## F-terminated amorphous HfO<sub>2</sub> (6.7 F nm⁻²), reaction F* + HfCp(NMe2)3 → NMe2* + Hf(C5H5)F(NMe2)2 (HfCp(NMe2)3 = (cyclopentadienyl)tris(dimethylamido)hafnium), cell footprint 1.19 nm², gas pressure set to 10 Pa
transition-state theory on HSE06-D3(BJ)//r2SCAN+rVV10 results
remark: r2SCAN+rVV10 missed its lab check on sticking probabilities; one patch of a glass that a learned potential made; the saddle may be that of another motion; the slab has a lower form
Arrhenius activation energy of the reaction from the adsorbed state (250 °C): 1.05 eV
log10 of the rate constant of the reaction from the adsorbed state in s⁻¹ (250 °C): 4.9
log10 of the reverse rate constant in s⁻¹ (250 °C): 7.6
log10 of the reaction probability per collision (250 °C): 0.0